We ran PET-OMAD-S (machine-learned potential) on HfTa2C3 [I4/mmm] and found that its lowest ω_opt(Γ) (< 0 if imaginary) is 126.7 1/cm.
We ran GGA-PBE on Pb₅S₄Se [No. 71] and found that its lowest ω_opt(Γ) (< 0 if imaginary) is 12.48 1/cm.
When SnSi₂Ge₃ [No. 156] is calculated with MACE-MPA-0 (machine-learned potential), the lowest ω_opt(Γ) (< 0 if imaginary) is 55.93 1/cm.
We ran GGA-PBEsol on RuNi₂Si₆ [No. 164] and found that its lowest ω_opt(Γ) (< 0 if imaginary) is 77.97 1/cm.
We ran SevenNet-0 (machine-learned potential) on TiVSi4 [F222] and found that its lowest ω_opt(Γ) (< 0 if imaginary) is 147.8 1/cm.
We ran PET-OMAD-S (machine-learned potential) on TaMo₂SbN₂ [No. 99] and found that its lowest ω_opt(Γ) (< 0 if imaginary) is 83.07 1/cm.
We ran PET-OMat-S (machine-learned potential) on NbW3C4 [Imm2] and found that its lowest ω_opt(Γ) (< 0 if imaginary) is 165.0 1/cm.
We ran PET-OMat-S (machine-learned potential) on FeTi₂P₂Cl₂ [No. 8] and found that its lowest ω_opt(Γ) (< 0 if imaginary) is 119.0 1/cm.
We ran PET-OMAD-S (machine-learned potential) on BiSb3S2Te4 [Cm] and found that its lowest ω_opt(Γ) (< 0 if imaginary) is 39.29 1/cm.
When MgAu2Al [P63/mmc] is calculated with EAM (force field), the lowest ω_opt(Γ) (< 0 if imaginary) is 47.97 1/cm.
We ran MEAM (force field) on MnFe₂Ni₉ [No. 164] and found that its lowest ω_opt(Γ) (< 0 if imaginary) is 132.5 1/cm.
When GaAlNP [No. 156] is calculated with GGA-PBEsol, the lowest ω_opt(Γ) (< 0 if imaginary) is 108.7 1/cm.